## C10H11NO3S (P-1, No. 2)
r2SCAN+rVV10 shifted to the HSE06 gap results
refractive index in the long-wavelength limit: 1.76
optical permittivity ε_opt: 3.11
589 nm refractive index: 1.82
static electronic birefringence: 0.303
birefringence value (Δn) at λ = 589 nm: 0.366
Abbe value: 17

## C14 HfOs2
r²SCAN results
mean Bader basin volume V_Bader of Hf: 13.0 Å³
mean Bader basin volume V_Bader of Os: 18.3 Å³